Computed values

formula; space group; functional; shear modulus μ [GPa]; modulus of elasticity in tension [GPa]
Mg2Na3SbO6; C2/m, monoclinic; r2SCAN+rVV10; 79; 192